Simulation summary

With PET-MAD-S 1.6 (machine-learned potential), we obtain for B4AlSb3As2 in Imm2 (uniaxial strain ε = +2.25% along [001]) an energy difference ΔE with respect to the unstrained lattice of 3.831 meV atom⁻¹ and an axial stress under uniaxial loading (tensile positive) of 3.098 GPa. With PET-MAD-S 1.6 (machine-learned potential), we obtain for ordered LiIn0.5Al0.5Se0.5S1.5 in P1 (+1.6% (001) biaxial strain, out-of-plane dimension fixed) an energy difference ΔE with respect to the unstrained lattice of 2.946 meV atom⁻¹ and a mean in-plane stress σ∥ (positive = tensile) of 1.286 GPa.